First-principles data

## K3BaSe2Br (space group P4/mmm)
B3LYP results
calculated minimum direct energy gap: 2.062 eV

## Ni4Co3Ge4 (space group #156)
LDA results
mean atomic volume: 11.5 Å³ per atom